| Compound | Symmetry | System | Method | Result |
|---|---|---|---|---|
| Cs₂PbGe | #88 | (101)-oriented surface | DFT-r2SCAN | γ_surf 0.21 J/m2 |
| CdZnSb₄ | #76 | temperature: 600, bands: hse06, carriers: electrons, doping: 19 | AMSET without the carriers' screening of phonons (r²SCAN's bands fitted to HSE06's, with spin-orbit coupling) | Fröhlich scattering rate for electrons in the pristine material at 600 K 13.5 per ps; AMSET-predicted Seebeck coefficient α at 600 K for 10¹⁹ cm⁻³ electron doping -326 μV/K |
| Ce₂CdN₂Se₂ | #137 | - | DFT-HSE06 | net magnetization 0.00 Bohr magnetons per atom |
| SrPb₄Te₅ | #139 | - | DFT-HSE06 | computed minimum direct band gap 1.45 eV |
| SrNi₂Ge | #166 | - | DFT-r2SCAN | modulus of rigidity 36 GPa; elastic modulus 93 GPa |
| HfOs | #221 | spin-orbit: if heavy | the bands' velocities (r²SCAN, with PBEsol's spin-orbit correction) | plasma energy ħω_p (r2SCAN) 3.71 eV |
| chalcopyrite MgSiN₂ | - | - | r²SCAN+rVV10 | average volume per atom 10.5 Å3/atom |
| Pb₂SnGeTe₄ | #8 | temperature: 300 | r²SCAN+rVV10 | phonon thermal conductivity along the c axis at room temperature from r2SCAN Boltzmann transport calculations 0.82 W/m-K |
| Sc₃ZnO | #221 | (211)-oriented surface | DFT-PBEsol | γ_surf 1.73 J/m2 |
| RbMn4O8 | Cm | - | DFT-r2SCAN | net magnetization 0.08 Bohr magnetons per atom |
| GdAu₃O₆ | #88 | - | DFT-HSE06 | formation energy per atom -0.90 eV atom⁻¹ |
| antifluorite K2O | Fm-3m | - | DFT-r2SCAN | r2SCAN-BTE phonon thermal conductivity at room temperature, maximised over all directions 3.89 W/m-K |